Compound & Case & Theory & Remark & r‡(H–N) for the reacting atoms [Å] & r‡(Hf–O) for the reacting atoms [Å] & r‡(O–H) for the reacting atoms [Å] & r‡(Hf–N) for the reacting atoms [Å] \\
\hline
amorphous SiO2 with 4.1 OH per nm² & reaction O-H* + Hf(NEtMe)4 → O-Hf(NEtMe)3* + HNEtMe (Hf(NEtMe)4 = tetrakis(ethylmethylamido)hafnium) at a full inhibitor layer of bis(dimethylamino)dimethylsilane (bound by SiMe2(NMe2)2 + H* → SiC4H12N* + C2H7N; 2.1 per nm²), less one molecule per cell,, 1.45 nm² cell & r2SCAN+rVV10 & one patch of a glass that a learned potential made; the reference layer relaxed to a lower form; the slab has a lower form & 1.37 & 2.96 & 1.15 & 2.12 \\